DFT results

Compound & Symmetry & Case & Method & Remark & Strain along the (110) plane normal [%] \\
\hline
tetragonal AlIrRuTi & P4mm, no. 99 & biaxial ε$_{∥}$ = +2.4%, (110) plane & GGA-PBEsol & - & -1.713 \\
tetragonal CoMn & P4/mmm, no. 123 & biaxial ε$_{∥}$ = -1%, (110) plane & GGA-PBEsol & - & 1.004 \\
beta-SrSi2 & I41/amd & -1.5% biaxial strain in the (110) plane & GGA-PBE & - & 0.832 \\
tetragonal Ga$_{6}$GdNa & P4/mmm, no. 123 & biaxial ε$_{∥}$ = -4.5%, (110) plane & GGA-PBE & - & 3.872 \\
tetragonal RuTa & - & biaxial ε$_{∥}$ = -1%, (110) plane & GGA-PBEsol & - & 1.299 \\
tetragonal Sr$_{2}$BaGe$_{3}$O$_{9}$ & P4/mmm, no. 123 & biaxial ε$_{∥}$ = +4.5%, (110) plane & r²SCAN & - & -1.749 \\
tetragonal Ca$_{2}$Rb$_{3}$Cl$_{7}$ & I4/mmm, no. 139 & biaxial ε$_{∥}$ = -2%, (110) plane & GGA-PBEsol & - & 1.816 \\
tetragonal ZnCu$_{6}$Mg & P4/mmm, no. 123 & biaxial ε$_{∥}$ = -0.8%, (110) plane & r²SCAN & - & 0.622 \\
tetragonal Hf$_{3}$Ge$_{2}$ & P4/mbm, no. 127 & biaxial ε$_{∥}$ = -2%, (110) plane & r²SCAN & - & 1.508 \\
AlInB2Sb4 & P-4m2 & -1% biaxial strain in the (110) plane & GGA-PBE & - & 0.963 \\
RbLaTa2O7 & P4/mmm & +1% biaxial strain in the (110) plane & r²SCAN & - & -0.583 \\
tetragonal ZrNbSi$_{2}$O$_{8}$ & I$\bar{4}$m2, no. 119 & biaxial ε$_{∥}$ = +1.5%, (110) plane & GGA-PBEsol & - & -1.962 \\
HfZrTiSiO8 & I-4m2 & -1% biaxial strain in the (110) plane & GGA-PBE & - & 1.178 \\
Mn2Co2N & P4/mmm & +2% biaxial strain in the (110) plane & GGA-PBEsol & doubtful & -1.162 \\
tetragonal Ge$_{3}$C & P$\bar{4}$m2, no. 115 & biaxial ε$_{∥}$ = +1.2%, (110) plane & GGA-PBEsol & - & -0.950 \\
tetragonal perovskite TiPbO$_{3}$ & - & biaxial ε$_{∥}$ = +1%, (110) plane & GGA-PBE & - & -0.386 \\
tetragonal NbHfPb$_{2}$O$_{6}$ & P4/mmm, no. 123 & biaxial ε$_{∥}$ = +2.4%, (110) plane & GGA-PBEsol & - & -2.370 \\
LiMg6InO8 & P4/mmm & +0.75% biaxial strain in the (110) plane & GGA-PBE & - & -0.342 \\
tetragonal Mo$_{2}$SrBaO$_{6}$ & P4/mmm, no. 123 & biaxial ε$_{∥}$ = -1%, (110) plane & GGA-PBEsol & - & 0.827 \\
tetragonal AlGa$_{2}$NSb$_{2}$ & I$\bar{4}$m2, no. 119 & biaxial ε$_{∥}$ = -2%, (110) plane & GGA-PBE & - & 2.287 \\
InLiO & P4/mmm & +4.5% biaxial strain in the (110) plane & GGA-PBEsol & - & -4.727 \\
tetragonal Ti$_{2}$SrBaO$_{6}$ & P4mm, no. 99 & biaxial ε$_{∥}$ = +1%, (110) plane & GGA-PBEsol & - & -0.548 \\
HfTiZr2O8 & I-42m & +0.75% biaxial strain in the (110) plane & GGA-PBE & - & -0.984 \\
chalcopyrite InCuTe$_{2}$ & - & biaxial ε$_{∥}$ = +1.5%, (110) plane & GGA-PBE & - & -1.058 \\
tetragonal TiNbSr$_{2}$O$_{6}$ & P4/mmm, no. 123 & biaxial ε$_{∥}$ = -1.5%, (110) plane & GGA-PBEsol & - & 1.159 \\
tetragonal TiHfSr$_{2}$O$_{6}$ & P4/mmm, no. 123 & biaxial ε$_{∥}$ = +3%, (110) plane & GGA-PBEsol & - & -1.363 \\
Ba2Pd4PAs3 & P4mm & -1% biaxial strain in the (110) plane & GGA-PBE & - & 1.006 \\
tetragonal Ta$_{2}$CaSrO$_{6}$ & I$\bar{4}$2m, no. 121 & biaxial ε$_{∥}$ = +1.5%, (110) plane & GGA-PBEsol & - & -0.619 \\
cubic NiSi$_{2}$ & Fm$\bar{3}$m, no. 225 & biaxial ε$_{∥}$ = -1.6%, (110) plane & LDA & doubtful & 1.665 \\
tetragonal Ti$_{2}$PbBaO$_{6}$ & P4/mmm, no. 123 & biaxial ε$_{∥}$ = +1%, (110) plane & GGA-PBE & - & -0.631 \\
tetragonal Al$_{10}$W$_{3}$NbTi$_{2}$ & P4mm, no. 99 & biaxial ε$_{∥}$ = -1.5%, (110) plane & LDA & - & 0.708 \\
α-MoSi$_{2}$ & I4/mmm, no. 139 & biaxial ε$_{∥}$ = -2%, (110) plane & GGA-PBE & - & 0.702 \\